DFT (r2SCAN) run on SnTi₂ [P6₃/mmc] (remark: doubtful: the average over energy may be far from the value at the Fermi level itself, and can even change the other way) finished: density of electronic states g(E) within roughly 0.4 eV on either side of the Fermi level = 0.744 states/eV per atom
PBE+D3(BJ) run on GeSe₂ [P-3m1], two-dimensional structure, 1L finished: workfunction = 5.53 eV
DFT (PBEsol) run on Co [Fm-3m], (110) surface, 6.1 Å film finished: magnetization M = 1.71 μ_B/atom
DFT (PBEsol) run on ThPd2H2 [P6/mmm], (11-20) surface, 9.2 Å film finished: workfunction = 3.95 eV
DFT (LDA) run on SnO [Pmn21], neutral O interstitial, under +2.4% of biaxial strain in the (010) plane, 32-atom cell finished: calculated largest gap near EF = 1.218 eV, calculated gap between the highest occupied and lowest unoccupied levels = 1.218 eV; vs experiment: undoped SnO (P4/nmm): band gap 0.7 eV
rev-vdW-DF2 run on Sn₂CGe [R3m], substitutional In on the Sn site (3-fold site), substitution level 1/14 (remark: doubtful: it includes the strain energy of another functional's geometry) finished: ΔE_sub = -0.38 eV
DFT (PBE) run on TaYO₄ [I-4m2] finished: lattice parameter a = 4.018 Å, c-axis length = 11.11 Å, crystal density = 6.181 g/cm³, average distance from each atom to its closest neighbor = 2.028 Å, minimum distance between any two atoms = 1.982 Å; vs experiment: TaYO4 (phase not stated): density 7.5 g/cm³ (Nb-activated phosphor)
hybrid DFT (HSE06) run on ZrSiTe [P4/nmm], (100) surface, 9.2 Å thin film finished: workfunction = 4.42 eV
DFT (r2SCAN) run on Al₅InN₆ [R3], neutral Al vacancy (site 2 of 3), periodic cell with 24 atoms finished: total spin magnetic moment of the cell = 3.002 Bohr magnetons
DFT (PBE) run on AlCoMnSi [F-43m] (remark: doubtful: it includes the strain energy of another functional's geometry) finished: enthalpy of formation = -0.41 eV/atom
DFT (PBE) run on CdK₂SiSe₄ [I-4], substitutional Bi on the Cd site, substitution level 1/4 finished: lattice parameter a = 7.606 Å, average bond length at the dopant site (4 nearest neighbors) = 2.939 Å, volume change per atom = 2.144 %
hybrid DFT (HSE06) run on AlInPAs [R3m], (11-20) surface, 6.2 Å thin film finished: electron affinity = 4.57 eV